Calculated properties

With r²SCAN + Boltzmann transport, we obtain for V₂GaC (P6₃/mmc, no. 194) (remark: this method missed its lab check) a phonon-limited electrical resistivity along a at 373 K of 23.5 μΩ·cm, an electron-phonon resistivity at 373 K along [001] of 56.8 μΩ·cm and an orientationally averaged phonon-limited resistivity at 373 K of 29.2 μΩ·cm.
With optB88-vdW//rev-vdW-DF2, we obtain for CN(ads) on CoSi₂(110) with Co/Si termination (remark: the same calculation in rev-vdW-DF2 missed its lab check) a formation energy E_f with respect to gaseous CH₄, NH₃ and H₂ of 2.32 eV.
Calculations on oxygen vacancy in 2:1:3 amorphous In-Ga-Zn oxide (In:Ga:Zn cation ratio) (162-atom sample no. 7) with HSE06 (relaxed in HSE06) + transition-state theory with r²SCAN prefactors (remark: a learned potential made the glass; not checked against measurements) yield a log10(D [cm²/s]) (q = +2, T = 100 °C) of -20.0, a log10(D [cm²/s]) (q = +2, T = 200 °C) of -16.0, a log10(D [cm²/s]) (q = +2, T = 300 °C) of -13.4 and a log10(D [cm²/s]) (q = +2, T = 400 °C) of -11.6.
With r²SCAN with spin–orbit coupling, we obtain for L12 TiIr₃ (r2SCAN structure) a product of bulk resistivity and electron mean free path, ρ₀λ, for constant mean free path of 8.64 ×10⁻¹⁶ Ω m².
With r²SCAN+rVV10, we obtain for HO₂ adsorbed on the bare (111) facet of Cu (coverage 1.14 per nm², intact) (remark: at best metastable, as a reacted form is lower in r2SCAN+rVV10) an E_def,surf of 0.12 eV, an adsorbate distortion energy of 0.55 eV, an adsorbate-surface interaction energy relative to the deformed fragments of -2.60 eV, a change in nonlocal dispersion energy on adsorption of -0.20 eV, an adsorption ΔZPE of 0.06 eV and a harmonic wavenumber of the highest-frequency adsorbate mode of 3690 cm-1.
With r²SCAN-D4//ωB97X-D3(BJ), we obtain for the gas-phase dissociation TiCl3(NHMe) → TiCl2(NHMe) + Cl (remark: not checked against measurements) a bond dissociation energy D_0 of 4.35 eV.
With RPBE, we obtain for a Ta_{Ru} center in B2 RuAl (Pm3̄m, no. 221) (remark: not checked against measurements) a defect relaxation volume of 7.3 Å3, a slope of the defect formation energy versus biaxial strain in the (001) plane (tensile positive) of -94 meV/% and a slope of defect formation energy vs. axial tensile strain, uniaxial stress in the [100] direction of -32 meV/%.
With r²SCAN+rVV10, we obtain for the 180° domain wall on (31-40) in wurtzite GaN (an IDB* with a kink every 3½ cells, whose step moves those kinks) (remark: not checked against measurements) a domain wall energy of 381.1 mJ/m², an Ea for one-step motion of the whole domain wall, per unit area of 153.8 mJ/m², an electric field that suppresses the barrier to collective motion of the entire domain wall at 0 K of 27 MV/cm and a polarization jump across the domain wall of 268.4 μC/cm².